Computed values

Task: estimate the a learned potential, harmonic, on a structure that the potential relaxed and DFT didn't result for monoclinic Ho2MgGeO6 (P2_1/c).
Answer: lowest optical phonon at Γ (negative if imaginary) by a learned potential 90 cm⁻¹, highest phonon at Γ without the LO shift by a learned potential 708 cm⁻¹, lowest phonon among the waves that double the cell (negative if imaginary) by a learned potential 73 cm⁻¹, most imaginary phonon (negative, or 0 if there is none) by a learned potential 0 cm⁻¹, top of the phonon spectrum by a learned potential 720 cm⁻¹ and mean phonon frequency by a learned potential 368 cm⁻¹

Task: estimate the a learned potential, harmonic, on a structure that the potential relaxed and DFT didn't result for triclinic NaBa15Sr7GdAs16 (P1).
Answer: lowest optical phonon at Γ (negative if imaginary) by a learned potential 22 cm⁻¹, highest phonon at Γ without the LO shift by a learned potential 180 cm⁻¹, lowest phonon among the waves that double the cell (negative if imaginary) by a learned potential 14 cm⁻¹, most imaginary phonon (negative, or 0 if there is none) by a learned potential 0 cm⁻¹, top of the phonon spectrum by a learned potential 193 cm⁻¹ and mean phonon frequency by a learned potential 103 cm⁻¹

Q: What does a learned potential, harmonic, on a structure that the potential relaxed and DFT didn't give for orthorhombic Co15Ni2Sn (Cmcm)?
A: The lowest optical phonon at Γ (negative if imaginary) by a learned potential is 22 cm⁻¹, the highest phonon at Γ without the LO shift by a learned potential is 274 cm⁻¹, the lowest phonon among the waves that double the cell (negative if imaginary) by a learned potential is 7 cm⁻¹, the most imaginary phonon (negative, or 0 if there is none) by a learned potential is 0 cm⁻¹, the top of the phonon spectrum by a learned potential is 297 cm⁻¹ and the mean phonon frequency by a learned potential is 188 cm⁻¹.

Q: What does a learned potential, harmonic, on a structure that the potential relaxed and DFT didn't give for AgTaF6 (Ccce)?
A: The lowest optical phonon at Γ (negative if imaginary) by a learned potential is 29 cm⁻¹, the highest phonon at Γ without the LO shift by a learned potential is 715 cm⁻¹, the lowest phonon among the waves that double the cell (negative if imaginary) by a learned potential is -14 cm⁻¹, the most imaginary phonon (negative, or 0 if there is none) by a learned potential is -14 cm⁻¹ and the top of the phonon spectrum by a learned potential is 715 cm⁻¹.

Task: estimate the a learned potential, harmonic, on a structure that the potential relaxed and DFT didn't result for Ag15CuBe8Ge8O32 (I-4) (element: Cu).
Answer: lowest optical phonon at Γ (negative if imaginary) by a learned potential -48 cm⁻¹, highest phonon at Γ without the LO shift by a learned potential 872 cm⁻¹, lowest phonon among the waves that double the cell (negative if imaginary) by a learned potential -39 cm⁻¹, most imaginary phonon (negative, or 0 if there is none) by a learned potential -48 cm⁻¹ and top of the phonon spectrum by a learned potential 884 cm⁻¹

Task: estimate the a learned potential, harmonic, on a structure that the potential relaxed and DFT didn't result for tetragonal Mo8Si15As (P4mm).
Answer: lowest optical phonon at Γ (negative if imaginary) by a learned potential 166 cm⁻¹, highest phonon at Γ without the LO shift by a learned potential 447 cm⁻¹, lowest phonon among the waves that double the cell (negative if imaginary) by a learned potential 107 cm⁻¹, most imaginary phonon (negative, or 0 if there is none) by a learned potential 0 cm⁻¹, top of the phonon spectrum by a learned potential 447 cm⁻¹ and mean phonon frequency by a learned potential 282 cm⁻¹

Task: estimate the a learned potential, harmonic, on a structure that the potential relaxed and DFT didn't result for TlAg31S16 (Imm2).
Answer: lowest optical phonon at Γ (negative if imaginary) by a learned potential -16 cm⁻¹, highest phonon at Γ without the LO shift by a learned potential 338 cm⁻¹, lowest phonon among the waves that double the cell (negative if imaginary) by a learned potential -14 cm⁻¹, most imaginary phonon (negative, or 0 if there is none) by a learned potential -16 cm⁻¹ and top of the phonon spectrum by a learned potential 340 cm⁻¹

Task: estimate the a learned potential, harmonic, on a structure that the potential relaxed and DFT didn't result for tetragonal Ba2Sr4Hf3O10S2 (I4/mmm).
Answer: lowest optical phonon at Γ (negative if imaginary) by a learned potential 35 cm⁻¹, highest phonon at Γ without the LO shift by a learned potential 718 cm⁻¹, lowest phonon among the waves that double the cell (negative if imaginary) by a learned potential -83 cm⁻¹, most imaginary phonon (negative, or 0 if there is none) by a learned potential -83 cm⁻¹ and top of the phonon spectrum by a learned potential 826 cm⁻¹